Simulation summary

orthorhombic perovskite ZrSrO₃(001) (Pnma), 8.6 Å film by SevenNet-l3i5 (machine-learned potential) → surface energy 1.06 J/m2
Nb₂GeS(010) (Imm2), 3.5 Å film by DFT (PBE) (remark: doubtful: it includes the strain energy of another functional's geometry) → surface energy 1.79 J/m2
BiScLi₂S₄(010) (C2/m), 3.8 Å film by DFT (PBEsol) → surface energy 0.48 J/m2
InBAs₂(112̄0) (R3m), 7.6 Å film by PET-MAD-S 1.6 (machine-learned potential) → surface energy 0.26 J/m2
ordered GaP₀.₄As₀.₆(100) (Imm2), 7.9 Å film by MACE-MPA-0 (machine-learned potential) → surface energy 0.61 J/m2
HfMg (P-6m2), (11-20) surface, 6.1 Å film by PET-OMat-S (machine-learned potential) → surface energy 1.18 J/m2
Cu₂InSb(112̄0) (P6̄m2), 8.4 Å film by PET-OMat-S (machine-learned potential) → surface energy 0.77 J/m2
MnVC(100) (I4̄m2), 7.9 Å film by MACE-MPA-0 (machine-learned potential) → surface energy 2.02 J/m2
AuPt₃(111) (Pm3̄m), 4.6 Å film by DFT (PBEsol) (remark: doubtful: it includes the strain energy of another functional's geometry) → surface energy 1.77 J/m2
Al₃NbTi₂(101̄0) (P3̄m1), 15.6 Å film by PET-MAD-S 1.6 (machine-learned potential) → surface energy 2.12 J/m2
Fe₂MoTi(110) (P4/mmm), 8.3 Å film by DFT-LDA (remark: doubtful: it includes the strain energy of another functional's geometry) → surface energy 2.71 J/m2
ordered Hf₀.₅Ti₀.₅Si(010) (Pmc2₁), 10.3 Å film by DFT (PBE) → surface energy 2.34 J/m2